* ilmenite-type MgSnO3 [R-3], (11-20) surface, 5.3 Å film: HSE06 hybrid DFT valence band maximum below the vacuum level 7.99 eV
* Al2Ga2In2Sb5As [Pm]: r2SCAN meta-GGA average volume per atom 30.0 Å³ per atom
* zinc-blende CdS [F-43m], (110) surface, 16.8 Å film: HSE06@PBE valence band maximum below the vacuum level 6.66 eV; vs lab value: CdS (phase not stated): ionisation energy 6.7 eV (single crystal, (110) face, 1x1 surface)
* boron nitride (BN) [P-6m2], freestanding sheet, 3 layers: DFT-LDA valence band maximum below the vacuum level 6.03 eV